Calculated properties

With hybrid DFT (HSE06), we obtain for a 2D form of PtSe2 (two monolayers stacked with a 180° twist, selenium above deeper-lying selenium) (remark: doubtful) an ionization energy of 5.38 eV. With r2SCAN+D3(BJ), we obtain for a 2D form of SnS2 (parallel-stacked bilayer, S on top of Sn) an ionization energy of 7.07 eV. Calculations on a 2D form of WSeTe with DFT (r2SCAN) (remark: doubtful) yield an ionization energy of 5.46 eV. With PBE+D2, we obtain for a 2D form of MoSe2 (parallel-stacked bilayer, Se on top of Mo) an ionization energy of 5.13 eV. With DFT (r2SCAN), we obtain for a 2D form of InTe (bilayer, parallel stacking, Te over Te) an ionization energy of 5.43 eV. Calculations on a 2D form of WS2 (two monolayers stacked with a 180° twist, sulfur above sulfur) with r2SCAN+rVV10 yield an ionization energy of 5.68 eV. Calculations on a sheet of ScSbSe2Te (two layers, parallel, Te over Sb) with DFT (LDA) (remark: doubtful) yield an ionization energy of 4.12 eV. Calculations on a 2D form of InGaSSe with HSE06@PBE (remark: doubtful) yield an ionization energy of 6.40 eV.